Calculations on parallel CdI₂-type ZnBr₂-on-ZrSe₂ bilayer, AbC BcA stacked (stacking listed bottom to top, anions in uppercase, layers strained to a common in-plane lattice constant) with DFT (LDA) (remark: not checked against measurements; rough, as the gap is nearly or fully closed) yield a ΔE_stack vs. AbC AbC of 17.90 meV per unit cell, a vertical distance between the nearest atomic planes of adjacent layers of 3.099 Å, a ΔV (top vacuum − bottom vacuum) of 74.8 mV, an interlayer shear mode of rigid layers of 11.6 cm-1 and a layer-breathing mode (LBM) frequency for rigid layers of 30.5 cm-1.
Calculations on parallel CdI₂-type ZnBr₂-on-SnS₂ bilayer, AbC BcA stacked (stacking listed bottom to top, anions in uppercase, layers strained to a common in-plane lattice constant) with rev-vdW-DF2 (remark: not checked against measurements; sensitive to the choice of valence shells) yield a ΔE_stack vs. AbC AbC of 6.51 meV per unit cell and a vertical distance between the nearest atomic planes of adjacent layers of 3.168 Å.
With optB86b-vdW, we obtain for a bilayer of BiTeCl (Cl-Bi-Te from the bottom) on BiTeCl (Te-Bi-Cl from the bottom) midway between AbC AbC and AbC BcA stacking (stacking notation starts at the bottom, capitals mark anions) (remark: not checked against measurements; sensitive to the choice of valence shells) a ΔE_stack vs. AbC AbC of 22.02 meV per unit cell and a vertical distance between the nearest atomic planes of adjacent layers of 2.877 Å.
With r2SCAN+rVV10, we obtain for a parallel bilayer of CdI2-type ZnI2 with its upper layer shifted 1/6 of the cell's long diagonal from AbC CaB stacking (ABC notation read from the bottom, anion planes capitalized, AbC AbC reached at 1/3) (remark: not checked against measurements) a ΔE_stack vs. AbC AbC of 40.19 meV per unit cell and a vertical distance between the nearest atomic planes of adjacent layers of 3.921 Å.
Calculations on a bilayer of ZrSSe (S-Zr-Se from the bottom) in AbC CaB stacking (stacking notation starts at the bottom, capitals mark anions) with optB86b-vdW (remark: not checked against measurements; sensitive to the choice of valence shells) yield a ΔE_stack vs. AbC AbC of 82.37 meV per unit cell and a vertical distance between the nearest atomic planes of adjacent layers of 3.525 Å.
Calculations on ZrSSe on ZrS₂ with the Se plane at the interface (Se-Zr-S upward), AbC BcA stacking (stacking listed bottom to top, anions in uppercase, layers strained to a common in-plane lattice constant) with r2SCAN+rVV10 (remark: not checked against measurements) yield a ΔE_stack vs. AbC AbC of 23.33 meV per unit cell, a vertical distance between the nearest atomic planes of adjacent layers of 3.193 Å, a ΔV (top vacuum − bottom vacuum) of 79.7 mV, an interlayer shear mode of rigid layers of 12.2 cm-1, a layer-breathing mode (LBM) frequency for rigid layers of 35.1 cm-1 and an interlayer charge transfer (electrons moved from the lower to the upper layer) of -0.83 ×10¹² cm⁻².
Calculations on a parallel bilayer of MgBr2 on SnSe2 with its upper layer shifted 1/6 of the cell's long diagonal from AbC CaB stacking (lateral sites named A, B, C from below, anions in upper case, cations in lower case, layers strained to a common in-plane lattice, AbC AbC at 1/3) with r2SCAN+rVV10 (remark: not checked against measurements) yield a ΔE_stack vs. AbC AbC of 37.17 meV per unit cell, a vertical distance between the nearest atomic planes of adjacent layers of 3.643 Å and a ΔV (top vacuum − bottom vacuum) of 70.4 mV.
With DFT (LDA), we obtain for PtSSe on ZrS₂ with the Se plane at the interface (Se-Pt-S upward), AbC BcA stacking (stacking listed bottom to top, anions in uppercase, layers strained to a common in-plane lattice constant) (remark: not checked against measurements) a ΔE_stack vs. AbC AbC of 38.36 meV per unit cell, a vertical distance between the nearest atomic planes of adjacent layers of 2.936 Å, a ΔV (top vacuum − bottom vacuum) of -533.9 mV, an interlayer shear mode of rigid layers of 13.4 cm-1 and a layer-breathing mode (LBM) frequency for rigid layers of 34.9 cm-1.